Simulation summary

r²SCAN+SOC predicts that cubic H6MgNaRh (F-43m) has a calculated bandgap energy of 3.33 eV.